Calculations on CaNd2Te4 (space group R-3m) with PBE yield a calculated density of 5.26 g/cc and an energy above the convex hull of competing phases of 60 meV/atom.
With DD-r²SCANH with spin-orbit coupling, we obtain for ordered ZrBr0.5Cl1.5 (space group Pnma, #62) a DD-r²SCANH E_g(min. direct) − E_g(fundamental) of 0.41 eV.
Calculations on Ba2H5P3O9 (space group P1, #1) with r²SCAN yield a calculated density of 3.13 g/cc, an energy above the convex hull of competing phases of 29 meV/atom and an E_coh per atom of 4.78 eV atom⁻¹.
Calculations on SbN (space group Pmn21, #31) with r²SCAN+rVV10 yield a calculated density of 5.99 g/cc and an E_coh per atom of 3.49 eV atom⁻¹.